DFT results

rev-vdW-DF2 gives substitutional H at the Sc site 2.6 Å below the Al/Sc-terminated Al$_{3}$Sc(111) surface (H sits at the side of the vacancy, whose formation is included) (remark: metastable, as the impurity lies lower away from the site) a height of the hydrogen atom over the uppermost atoms of the pristine surface of -1.65 Å, an off-centre displacement of the hydrogen atom of 2.03 Å, a shortest d(H–Al) of 1.88 Å, a shortest d(H–Sc) of 2.00 Å, a Bader effective charge of H of -0.93 e and a largest shift in a host atom's position of 0.10 Å.
r²SCAN-D4//ωB97X-D3(BJ) predicts that the gas-phase EI fragmentation NFBr + e⁻ → [NF]⁺ + Br + 2e⁻ (remark: not checked against measurements) has a thermodynamic threshold (T = 0 K) of 14.08 eV.
r²SCAN+rVV10 gives the band of the symmetric N-H stretch of NH2 bonded to Hf and Si (one mode per cell) at the reacting site after the step N-H* + Hf(NMe2)4 → N-Hf(NMe2)3* + HNMe2 on (0001) face of beta-Si$_{3}$N$_{4}$ carrying 6.0 NH$_{2}$ sites and 6.0 NH sites per nm² (supercell cross-section 1.5 nm²) (remark: such values missed their lab check in r2SCAN+rVV10; the product may have lower forms) a ν̃_harm of 3444 1/cm, a Morse-corrected vibrational frequency of 3286 1/cm and a harmonic band position after H → D exchange of 2492 1/cm.
rev-vdW-DF2//r²SCAN+rVV10 predicts that MoCl5 adsorbed on a full inhibitor layer of (dimethylamino)trimethylsilane (bound by SiMe3(NMe2) + H* → SiC3H9* + C2H7N; 2.8 per nm²) on Cu$_{2}$O(100) with 5.6 bridging OH/nm² (model of native copper oxide) (simulation cell cross-section 1.43 nm²) (remark: not checked against measurements; its electronic state is in doubt; the adsorbed precursor is ionized, so this holds only at about one per cell) has a molecular adsorption energy, E(surface + molecule) − E(surface) − E(molecule) of -0.78 eV.
transition-state theory on HSE06-D3(BJ)//r²SCAN+rVV10 predicts that the reaction O-H* + Ru(EtCp)2 → O-Ru(EtCp)* + EtCpH (Ru(EtCp)2 = bis(ethylcyclopentadienyl)ruthenium) at a full inhibitor layer of butylphosphonic acid (bound by BuPO3H2 + OH* → PC4H10O3* + H2O; 5.4 per nm²), less one molecule per cell, on amorphous Al$_{2}$O$_{3}$ with 7.2×10¹⁴ OH/cm² (at a gas pressure of 10 Pa, in a 1.11 nm² simulation cell) (remark: not checked against measurements; a structure isn't fully relaxed; from a constrained structure, not a true saddle; one patch of a glass that a learned potential made; the reference layer relaxed to a lower form; the slab has a lower form; with estimated vibrations) has a log10(k/s⁻¹) from the adsorbed state at 250 °C of -50.4.
scalar-relativistic LDA gives a neutral Se atom interacting with a neutral Lu atom in vacuum (collision: head-on, energy: CM frame, electronic state: lowest found) (remark: not checked against measurements) an internuclear separation at closest approach for E = 1 eV of 1.783 Å, an internuclear separation at closest approach for E = 3 eV of 1.729 Å, an internuclear separation at closest approach for E = 10 eV of 1.600 Å, an internuclear separation at closest approach for E = 30 eV of 1.401 Å, an internuclear separation at closest approach for E = 100 eV of 1.135 Å and an internuclear separation at closest approach for E = 300 eV of 0.898 Å.
LAK on r²SCAN geometries gives an O atom (of a hydroxyl; neighbours Zn at 2.02 Å (which has 5 O), Zn at 2.14 Å (4 O), In at 2.40 Å (6 O); H at 0.989 Å; 0.99 Å from the defect) at interstitial H (charge -1; as a hydroxyl; nearest metals Zn at 2.4 Å, Zn at 2.4 Å, Zn at 2.5 Å, In at 2.7 Å and Ga at 2.8 Å) in non-crystalline InGaZnO$_{4}$ (remark: such values missed their lab check; a learned potential made the glass; metals trap two of the electrons, and in HSE06 such forms are almost never as stable as charge +1; includes a lasting rearrangement of the glass) a ¹⁷O QCC (C_Q) of -4.58 MHz and an asymmetry parameter of the nuclear quadrupole interaction of 0.13.
r²SCAN + Boltzmann transport predicts that MgAl$_{2}$ (space group I4$_{1}$/amd, No. 141) (remark: this method missed its lab check) has a phonon-limited electrical resistivity along a at 673 K of 13.2 μΩ-cm, a phonon-limited electrical resistivity along c at 673 K of 15.8 μΩ-cm and an orientationally averaged phonon-limited resistivity at 673 K of 14.0 μΩ-cm.
r2SCAN predicts that an In atom (bonded to 6 O; 3.42 Å from the defect) at an O vacancy (charge +2; the missing O was bonded to 2 In and 2 Zn; nearest metals In at 2.0 Å, Zn at 2.4 Å, In at 2.7 Å, Zn at 2.8 Å and In at 3.4 Å) in amorphous oxide with a metal composition of In:Ga:Zn = 4:1:1 (remark: such values missed their lab check, which had only other elements; a learned potential made the glass; includes a lasting rearrangement of the glass) has a C_Q(¹¹⁵In) of 209 MHz and an asymmetry parameter of the nuclear quadrupole interaction of 0.61.
rev-vdW-DF2 predicts that Al(C$_{2}$H$_{5}$)$_{3}$ on Al-terminated RuAl(100) with a preadsorbed C$_{2}$H$_{5}$ density of 4.7 × 10¹⁴ cm⁻² (cell cross-section 1.07 nm^2) (remark: this method missed its lab check on clean surfaces; it binds differently on the clean surface) has a ΔE$_{ads}$ relative to the clean surface (positive = weaker adsorption) of 1.00 eV.
RPBE//r²SCAN+rVV10 gives the etch step (*Si)2(*SiBr)SiBr + HF(g) → (*Si)2(*SiBr)SiF + HBr(g) (HF replacing Br) on Br-terminated Si(100)-(2×1) (one Br per dimer atom) (supercell cross-section 1.18 nm²) (remark: not checked against measurements) a ΔE$_{ads}$ prior to reaction (< 0 when bound) of 0.34 eV, a reaction energy ΔE$_{r}$ (free reactants → free products) of -0.39 eV, a relative energy of the adsorbed product state (separated reactants = 0) of -0.40 eV and an energy required to desorb the volatile reaction product of 0.02 eV.
r²SCAN-D4//rev-vdW-DF2 gives the sublimation Ga2(mmp)2Cl4(s) → Ga2(mmp)2Cl4(g) (molecular crystal, space group P21/c, 2 formula units per primitive cell) (remark: the same calculation in rev-vdW-DF2 missed its lab check on differences between like compounds) an energy of sublimation in the static-lattice approximation of 134.9 kJ/mol, a ΔH$_{subl}$ at T = 298 K of 129.8 kJ/mol and a D4 dispersion contribution to the static sublimation energy of 76.3 kJ/mol.
r2SCAN gives interstitial Rh in wurtzite GaN (space group P6$_{3}$mc, No. 186) (total magnetization (μB): 0 for q = +3, 1 for q = +2) (remark: from an extrapolated curve; such barriers missed their lab check, and real ones can be far lower) a classical barrier to electron trapping by the defect in charge state +3, from configuration-coordinate curves of 0.60 eV.
r²SCAN-D4//ωB97X-D3(BJ) predicts that the dipolar dissociation (DD) channel e⁻ + Sb(SH)$_{2}$ → [SH]⁻ + [Sb(SH)]⁺ + e⁻ (gas phase) (remark: not checked against measurements) has a thermodynamic threshold (T = 0 K) of 8.17 eV.
rev-vdW-DF2 gives cyclo[CH(O)CHCH$_{2}$CHCHCH]* → cyclo[CCH(O)CHCH$_{2}$CHCH]* + H* on Ir(211) (remark: this method missed its lab check) a transition-state energy relative to the adsorbed reactant of 0.97 eV.
HISS + one-dimensional multiphonon theory with HSE06 coupling predicts that a carbon divacancy in 4H-SiC (first defect on the hexagonal (h) and second on the cubic (k) C site, net magnetic moment 0 μB when the charge is +2 and 1 μB when it is +1) (remark: such values missed their lab check badly, and real capture can be far faster) has a direct nonradiative multiphonon hole capture cross section at T = 300 K, initial charge state +1 of 4.5e-21 cm².
a collision-limit estimate on ωB97M(2)//PBE0-D3(BJ) with Lindemann falloff gives the gas-phase reaction Rh(acac)(cod) → Rh(cod) + acac (acac: acetylacetonate, cod: 1,5-cyclooctadiene) (remark: not checked against measurements) an upper bound on the rate constant as log10(k/s⁻¹), 300 °C, 100 Pa N$_{2}$ of -19.0.
scalar-relativistic r²SCAN gives a neutral B atom interacting with a neutral Mg atom in vacuum (minimum-energy electronic state among those found) an energy of the next electron configuration found above the lowest at 0.25 Å separation of 0.19 eV, an energy of the next electron configuration found above the lowest at 0.7 Å separation of 0.90 eV, an energy of the next electron configuration found above the lowest at 0.8 Å separation of 0.54 eV, an energy of the next electron configuration found above the lowest at 0.9 Å separation of 0.40 eV, an energy of the next electron configuration found above the lowest at 1 Å separation of 0.44 eV and an energy of the next electron configuration found above the lowest at 1.1 Å separation of 0.61 eV.
rev-vdW-DF2 gives the MoCl/Mo(110) adsorption system a Bader net charge Q$_{ads}$ of -0.39 e, a work-function difference between the surface with and without the adsorbate, one adsorbate per 1.12 nm² of -0.13 eV and a wavenumber of the stiffest harmonic adsorbate mode of 267 1/cm.
PBE0-D3(BJ)//ωB97X-D3(BJ) gives gaseous BCl (name: boron monochloride) an ionisation energy (vertical) of 9.92 eV and an adiabatic ionisation potential (AIP) of 9.71 eV.
r²SCAN+rVV10 predicts that Mg/W co-substituted wurtzite AlN with cation-site fractions of 25% Mg and 8.33% W (fully relaxed, single Al$_{32}$Mg$_{12}$W$_{4}$N$_{48}$ SQS) has a (Z*$_{11}$ + Z*$_{22}$)/2 of Al, mean, with axis 3 along c of 2.62 e, an average Born effective charge of Al along the c axis of 2.76 e, a (Z*$_{11}$ + Z*$_{22}$)/2 of W, mean, with axis 3 along c of 3.35 e, an average Born effective charge of W along the c axis of 4.16 e, a (Z*$_{11}$ + Z*$_{22}$)/2 of Mg, mean, with axis 3 along c of 1.88 e and an average Born effective charge of Mg along the c axis of 2.05 e.
LC-ωPBE-D3(BJ)/SMD//B3LYP-D4 predicts that Ti–O bond cleavage in Ti(OH)$_{3}$-OTi(OH)$_{3}$ (a cluster model of TiO$_{2}$) by HF in aqueous solution (explicit solvation by 3 further H2O, 1 mol dm⁻³ etchant, mechanism in which the metal first coordinates the new ligand) (remark: this method missed its lab check; the metal has fewer neighbors than in many solids, so may react far more easily than its film; the metal may hold too few waters; ωB97M-V's barriers on metals are below measured ones; forms with a further bridge, which can be much lower, were left out) has a Δ‡G at 25 °C (greatest increase from the reactants or any preceding local minimum) of 41.1 kJ/mol and a log10 of the per-bond transition state theory rate in s⁻¹ at 25 °C in 1 M etchant of 5.6.
PBEsol + Boltzmann transport with a constant mean free path predicts that LaRhSn (space group P-62m, No. 189) (r2SCAN-relaxed structure) (remark: the same calculation in r2SCAN missed its lab check) has an ordinary Hall effect (OHE) coefficient in a weak a-axis magnetic field at 295 K (negative for electrons) of -0.365 ×10⁻¹⁰ m³/C, a weak-field ordinary Hall constant at 295 K for a c-axis field (positive if hole-like) of 5.52 ×10⁻¹⁰ m³/C and an orientation-averaged normal Hall coefficient at 295 K (low field, negative for n-type conduction) of 1.60 ×10⁻¹⁰ m³/C.
CCSD(T)//PBE0-D3(BJ) gives the gas-phase reaction SiCl3(dmae) → SiCl3 + dmae (dmae: 2-dimethylaminoethoxo) (remark: not checked against measurements) a BDE at 298 K of 505.0 kJ/mol.
r2SCAN gives a vacancy of Ga next to interstitial H in beta-Ga2O3 (space group C2/m) (charge -2, at a 4-fold site of Ga, 4-fold site of Ga and a 4-fold site of Ga, C1 symmetry, local vibrational mode: the highest of 2, mainly a stretch of O-H) a fraction of the mode's kinetic energy localized on the defect's H atom of 0.94 and a modal KE fraction (O neighbour, 0.97 Å from defect H) of 0.06.
harmonic transition-state theory on rev-vdW-DF2 predicts that the reaction CCHC* → CHC* + C* on Si/Ti-terminated C54-TiSi2(131) (axes a < b < c) (remark: this method missed its lab check on barriers; the surface itself rearranges; the barrier may be too low, as DFT didn't follow the whole path) has a log10 of the reverse rate constant in s⁻¹ at 300 °C, per site at unit coverages of 5.3.
PBE0-D3(BJ)//ωB97X-D3(BJ) predicts that the gas-phase EI fragmentation NbFCl$_{2}$ + e⁻ → [NbCl$_{2}$]⁺ + F + 2e⁻ (remark: not checked against measurements) has a thermodynamic threshold (T = 0 K) of 13.77 eV.
optB86b-vdW predicts that a parallel bilayer of ZrSe2 on GaSe midway between AbbA BcA and AbbA CaB stacking (anion positions in capital letters, lowest plane first, strained to remove the lattice mismatch) (remark: not checked against measurements; sensitive to the choice of valence shells) has a total energy with respect to AbbA BcA stacking of 21.75 meV per unit cell and a vertical separation between the closest atomic planes of neighboring layers of 3.226 Å.
r2SCAN gives an O atom (bonded to 1 In and 3 Zn; 2.55 Å from the defect) at an O vacancy holding two H (charge +2; as one H on metal and a hydroxyl; the missing O was bonded to 1 In and 3 Zn; nearest metals Zn at 1.8 Å, In at 2.0 Å, Zn at 2.4 Å, Zn at 2.4 Å and In at 3.6 Å) in amorphous In-Ga-Zn oxide (In:Ga:Zn = 5:1:6) (remark: such values missed their lab check; a learned potential made the glass; includes a lasting rearrangement of the glass) a ¹⁷O QCC (C_Q) of 3.76 MHz and an asymmetry parameter of the nuclear quadrupole interaction of 0.62.
transition-state theory on optB88-vdW//r²SCAN+rVV10 predicts that the reaction O-H* + Ru(C6H6)(chd) → O-Ru(C6H6)(chd·H)* (Ru(C6H6)(chd) = (benzene)(1,3-cyclohexadiene)ruthenium) at a full inhibitor layer of (dimethylamino)trimethylsilane (bound by SiMe3(NMe2) + H* → SiC3H9* + C2H7N; 0.7 per nm²) on methylated a-SiO$_{2}$ slab modeling SiOCH, bearing 2.8 Si-CH$_{3}$ groups and 1.4 OH groups per nm² (at a gas pressure of 10 Pa, in a 1.45 nm² simulation cell) (remark: not checked against measurements; one patch of a glass that a learned potential made; the slab may have a lower form; with estimated vibrations) has an Arrhenius E$_{a}$ of the reaction from the adsorbed state at 250 °C of 1.55 eV, a log10(k/s⁻¹) from the adsorbed state at 250 °C of -3.4, a log10(k$_{rev}$/s⁻¹) at 250 °C of 3.0 and a log10(r$_{fwd}$ / s⁻¹) per site at 250 °C, reverse reaction neglected of -10.2.
rev-vdW-DF2 gives a single Au atom adsorbed on clean orthorhombic NiSi(010) (Pnma axes, b shortest) (remark: the same calculation in r2SCAN+rVV10 missed its lab check on metal adatoms; the thin slab distorts; the surface is metastable, as it has a lower form) an adatom adsorption energy, E$_{ads}$ = E(slab+atom) − E(slab) − E(atom) of -3.723 eV.
rev-vdW-DF2 predicts that Ta(NH$_{2}$)(HF)F$_{3}$ adsorbed on (10-11)-oriented ε-TaN terminated by nitrogen atoms has a Bader net charge Q$_{ads}$ of -0.60 e, a work-function difference between the surface with and without the adsorbate, one adsorbate per 1.12 nm² of -0.24 eV and a wavenumber of the stiffest harmonic adsorbate mode of 3638 1/cm.